Calculated properties

Formula & Case & Functional & Remark & Result \\
\hline
reaction Ni(iPr-amd)2* → Ni(iPr-amd)* + iPr-amd* on Al-terminated NiAl(100) & iPr-amd: N,N'-diisopropylacetamidinate & harmonic transition-state theory on optB88-vdW//rev-vdW-DF2 & the same calculation in rev-vdW-DF2 missed its lab check on barriers; the path may rise further; only an estimate, as no saddle converged & log10 k$_b$ (s⁻¹ per site, unit coverages) at 300 °C -40.0; log10 of the reactive sticking probability at 300 °C 0.0 \\
reaction Al(CH3)* → Al* + CH3* on Al-terminated Al3Ti(110) precovered with 5.7 Al(CH3) per nm² & A = 1.4 nm² & harmonic transition-state theory on r2SCAN+rVV10//rev-vdW-DF2 & the same calculation in rev-vdW-DF2 missed its lab check on clean surfaces' barriers; the layer rearranges into a lower form than its reference; the layer has a lower arrangement that the search missed; the barrier may be too high, as the path starts above the reactants' lowest state; the saddle has no imaginary mode on a rigid slab; the search may have missed a lower arrangement of the layer & log10 k$_b$ (s⁻¹ per site, unit coverages) at 300 °C 5.5 \\
surface step MoF6* + SiI3* → MoF5* + SiFI3* at Si-terminated MoSi2(10-11) in its hexagonal phase & - & harmonic transition-state theory on rev-vdW-DF2 & this method missed its lab check on barriers; the surface itself rearranges; a much lower path may exist; only an estimate, as no saddle converged; further bonds break past the saddle & log10 k$_b$ (s⁻¹ per site, unit coverages) at 300 °C -2.1 \\
the reaction Ru(C6H6)(chd)* → Ru(chd)* + C6H6* on Ru(10-11) & chd: 1,3-cyclohexadiene & harmonic transition-state theory on optB88-vdW//rev-vdW-DF2 & the same calculation in rev-vdW-DF2 missed its lab check on barriers; an adsorbate's ring lies on the surface, and has nearly left its metal; the path may rise further; only an estimate, as no saddle converged; further bonds break past the saddle & log10 k$_b$ (s⁻¹ per site, unit coverages) at 300 °C -20.0 \\
elementary step cyclo[CH(SiCl)CHCHCHCH]* → cyclo[CH(Si)CHCHCHCH]* + Cl* on NiSi(010) with mixed Ni/Si termination (lattice setting b < a < c) & - & harmonic transition-state theory on rev-vdW-DF2 & this method missed its lab check on barriers & log10 k$_b$ (s⁻¹ per site, unit coverages) at 300 °C 9.2 \\
CH$_3$N* → CH$_3$* + N*, Al/Cu-terminated θ-CuAl$_2$(101) & - & harmonic transition-state theory on RPBE//rev-vdW-DF2 & the surface itself rearranges; a lower minimum than the products' lies just after the saddle & log10 k$_b$ (s⁻¹ per site, unit coverages) at 300 °C -8.1 \\
the reaction Mo(OH)Cl4* → MoCl4* + OH* on Si-terminated Mo5Si3(110) & - & harmonic transition-state theory on RPBE//rev-vdW-DF2 & a bond is so stretched that an adsorbate may be little more than its pieces & log10 k$_b$ (s⁻¹ per site, unit coverages) at 300 °C 6.4 \\
reaction MoCp2Cl2* → MoCp2Cl* + Cl* on Mo(110) & - & harmonic transition-state theory on rev-vdW-DF2 & this method missed its lab check on barriers; an adsorbate's ring lies on the surface, and has nearly left its metal; it probably has a faster way to split; further bonds break past the saddle & log10 k$_b$ (s⁻¹ per site, unit coverages) at 300 °C -18.1 \\
bond cleavage in HCHO* yielding CH$_2$* and O* on the (111) facet of Ir after preadsorption of 1.9 C5H4Et per nm² & A = 1.61 nm² & harmonic transition-state theory on RPBE//rev-vdW-DF2 & an adsorbed state may be short-lived & log10 k$_b$ (s⁻¹ per site, unit coverages) at 300 °C 0.5 \\
MoCl$_5$* → MoCl$_4$* + Cl* on Si-terminated Mo$_3$Si(110) with 8.9 Si/nm² preadsorbed & A = 1.35 nm² & harmonic transition-state theory on optB88-vdW//rev-vdW-DF2 & the same calculation in rev-vdW-DF2 missed its lab check on clean surfaces' barriers; further bonds break past the saddle & log10 k$_b$ (s⁻¹ per site, unit coverages) at 300 °C 6.5; log10 of the reactive sticking probability at 300 °C 0.0 \\
the reaction SiH3CH3* → CH3* + SiH3* on Si-terminated C54-TiSi2(111) precovered with 4.4 CH3CH(CH3)O per nm² & 1.36 nm² cell & harmonic transition-state theory on rev-vdW-DF2 & this method missed its lab check on clean surfaces' barriers; the surface itself rearranges; the layer rearranges into a higher form than its reference, and a lower one may exist; an adsorbed state may be short-lived; the layer has a lower arrangement that the search missed; counts from the reactant's rearranged layer; the top may be too high, as its layer is in a higher form than the reactant's; the search may have missed a lower arrangement of the layer & log10 k$_b$ (s⁻¹ per site, unit coverages) at 300 °C 3.4 \\
Si$_3$H$_8$* → SiH$_3$SiHSiH$_3$* + H* on Co/Si-terminated CoSi(100) with 1.9 (Cp) per nm² already adsorbed & A = 1.56 nm² & harmonic transition-state theory on rev-vdW-DF2 & this method missed its lab check on clean surfaces' barriers & log10 k$_b$ (s⁻¹ per site, unit coverages) at 300 °C 5.9; base-10 logarithm of the reaction probability per incident gas molecule at 300 °C, if not blocked by the layer 0.0 \\
reaction Hf(N(CH3)2)4* → Hf(CH3NCH2)(N(CH3)2)3* + H* on Si-terminated HfSi(210) (axes b < c < a) & - & harmonic transition-state theory on RPBE//rev-vdW-DF2 & - & log10 k$_b$ (s⁻¹ per site, unit coverages) at 300 °C 5.0; log10 of the reactive sticking probability at 300 °C -20.1 \\
AlH(CH$_3$)$_2$* → Al(CH$_3$)$_2$* + H* step on Al/Sc-terminated Al$_3$Sc(111) carrying 2.5 preadsorbed N,N'-dimethylacetamidinate (Me-amd) ligands per nm² & 2.03 nm² cell, Me-amd: N,N'-dimethylacetamidinate & harmonic transition-state theory on RPBE//rev-vdW-DF2 & - & log10 k$_b$ (s⁻¹ per site, unit coverages) at 300 °C 10.0; base-10 logarithm of the reaction probability per incident gas molecule at 300 °C, if not blocked by the layer -10.4 \\
Si$_2$H$_6$* → SiH$_3$SiH$_2$* + H* elementary reaction on Si-terminated IrSi ((011) facet, axes b < a < c) with an Si precoverage of 7.6 per nm² & A = 1.57 nm² & harmonic transition-state theory on RPBE//rev-vdW-DF2 & - & log10 k$_b$ (s⁻¹ per site, unit coverages) at 300 °C 2.2; log10 of the reactive sticking probability at 300 °C -8.0 \\
the reaction Si3H8* → SiH3SiH2* + SiH3* on Ru/Si-terminated CsCl-type RuSi(110) precovered with 7.2 Cl per nm² & 0.97 nm² cell & harmonic transition-state theory on rev-vdW-DF2 & this method missed its lab check on clean surfaces' barriers; the surface itself rearranges; an adsorbate has partly split; the layer rearranges into a higher form than its reference, and a lower one may exist; only an estimate, as no saddle converged & log10 k$_b$ (s⁻¹ per site, unit coverages) at 300 °C 7.7 \\
reaction SiH4* + F* → SiH3* + HF* on Si-terminated PtSi(011) (axes b < a < c) precovered with 5.1 F per nm² & A = 1.58 nm² & harmonic transition-state theory on r2SCAN+rVV10//rev-vdW-DF2 & the same calculation in rev-vdW-DF2 missed its lab check on clean surfaces' barriers; the barrier may be too high, as the path starts above the reactants' lowest state & log10 k$_b$ (s⁻¹ per site, unit coverages) at 300 °C -1.1 \\
reaction H$_2$* → 2 H* on Al/Ir-terminated IrAl(110) precovered with 4.9 I per nm² & A = 1.02 nm² & harmonic transition-state theory on RPBE//rev-vdW-DF2 & - & log10 k$_b$ (s⁻¹ per site, unit coverages) at 300 °C -1.8; base-10 logarithm of the reaction probability per incident gas molecule at 300 °C, if not blocked by the layer -13.7 \\
surface reaction MoN(PF$_3$)(ads) → Mo(PF$_3$)(ads) + N(ads) on the Mo/N termination of β-Mo$_2$N(001) & - & harmonic transition-state theory on rev-vdW-DF2 & this method missed its lab check on barriers & log10 k$_b$ (s⁻¹ per site, unit coverages) at 300 °C 5.0 \\
the reaction Rh(cyclo[C(CHCH3)CHCHCHCH])(chd)* → Rh(chd)* + cyclo[C(CHCH3)CHCHCHCH]* on Rh(100) & chd: 1,3-cyclohexadiene & harmonic transition-state theory on rev-vdW-DF2 & this method missed its lab check on barriers; the barrier may be far too high, as the path may not begin at the reactant's lowest pose; the path may not begin at the reactant's pose; DFT didn't follow the whole path & log10 k$_b$ (s⁻¹ per site, unit coverages) at 300 °C 7.4 \\
dissociation of Ta(CH$_3$O)$_4$(NH$_2$)* into Ta(CH$_3$O)$_4$(NH)* and H* on N-terminated ε-TaN(10$\bar{1}$1) & - & harmonic transition-state theory on optB88-vdW//rev-vdW-DF2 & the same calculation in rev-vdW-DF2 missed its lab check on barriers & log10 k$_b$ (s⁻¹ per site, unit coverages) at 300 °C -4.3 \\
the reaction TaF* → Ta* + F* on Al-terminated Al3Ta(110) precovered with 9.3 C per nm² & 1.4 nm² cell & harmonic transition-state theory on RPBE//rev-vdW-DF2 & the surface itself rearranges; the layer rearranges into a lower form than its reference; the layer has a lower arrangement that the search missed; the barrier may be too high, as the path starts above the reactants' lowest state; the saddle has no imaginary mode on a rigid slab; counts from the reactant's rearranged layer; the top may be too high, as its layer is in a higher form than the reactant's; the search may have missed a lower arrangement of the layer; may include a further rebuilding of the surface; the barrier may be too low, as DFT didn't follow the whole path & log10 k$_b$ (s⁻¹ per site, unit coverages) at 300 °C -8.2 \\
reaction Si$_2$H$_6$* → SiH$_3$SiH$_2$* + H* on Ni-terminated δ-Ni$_2$Si(100) (axes b < a < c) precovered with 2.9 CH$_2$CHCH$_2$ per nm² & A = 1.05 nm² & harmonic transition-state theory on RPBE//rev-vdW-DF2 & the layer rearranges into a higher form than its reference, and a lower one may exist; an adsorbate has partly split & log10 k$_b$ (s⁻¹ per site, unit coverages) at 300 °C 11.7 \\
the reaction AlH* → Al* + H* on Al/Ru-terminated RuAl(110) & - & harmonic transition-state theory on optB88-vdW//rev-vdW-DF2 & the same calculation in rev-vdW-DF2 missed its lab check on barriers & log10 k$_b$ (s⁻¹ per site, unit coverages) at 300 °C 11.4 \\
the reaction SiH4* + F* → SiH3* + HF* on Si-terminated TaSi2(10-12) precovered with 15.7 F per nm² & 1.53 nm² cell & harmonic transition-state theory on optB88-vdW//rev-vdW-DF2 & the same calculation in rev-vdW-DF2 missed its lab check on clean surfaces' barriers; the surface itself rearranges; the layer rearranges into a lower form than its reference; the layer has a lower arrangement that the search missed; the search may have missed a lower arrangement of the layer; may include a further rebuilding of the surface; a lower path, on which other bonds change too, may exist & log10 k$_b$ (s⁻¹ per site, unit coverages) at 300 °C -0.6 \\
the reaction SiHBr2* → SiHBr* + Br* on Si-terminated tetragonal WSi2(112) & - & harmonic transition-state theory on r2SCAN+rVV10//rev-vdW-DF2 & the same calculation in rev-vdW-DF2 missed its lab check on barriers; the surface itself rearranges; no saddle, as the path falls straight to the products & log10 k$_b$ (s⁻¹ per site, unit coverages) at 300 °C 6.0 \\
ethylcyclopentadienyl-splitting step Al(CH$_3$CH(CH$_2$)CH$_3$)2(EtCp)* → Al(CH$_3$CH(CH$_2$)CH$_3$)2* + (EtCp)* on the Al-terminated Ni$_2$Al$_3$(10$\bar{1}$1) surface & - & harmonic transition-state theory on r2SCAN+rVV10//rev-vdW-DF2 & the same calculation in rev-vdW-DF2 missed its lab check on barriers & log10 k$_b$ (s⁻¹ per site, unit coverages) at 300 °C 4.3; log10 of the reactive sticking probability at 300 °C 0.0 \\
CH$_2$CHNCCH$_2$* → CH$_2$CNCCH$_2$* + H* on Co/Si-terminated CoSi$_2$(110) & - & harmonic transition-state theory on optB88-vdW//rev-vdW-DF2 & the same calculation in rev-vdW-DF2 missed its lab check on barriers & log10 k$_b$ (s⁻¹ per site, unit coverages) at 300 °C 7.4; log10 of the reactive sticking probability at 300 °C 0.0 \\
the reaction SiH3CH3* → SiH2CH3* + H* on Si-terminated NbSi2(10-12) precovered with 16.9 Nb per nm² & 1.53 nm² cell & harmonic transition-state theory on optB88-vdW//rev-vdW-DF2 & the same calculation in rev-vdW-DF2 missed its lab check on clean surfaces' barriers; the surface itself rearranges; the layer rearranges into a lower form than its reference; an adsorbed state may be short-lived; the layer is metastable; no saddle, as the path falls straight to the products; may be too fast, as any rise to the separated fragments isn't counted & log10 k$_b$ (s⁻¹ per site, unit coverages) at 300 °C 4.4 \\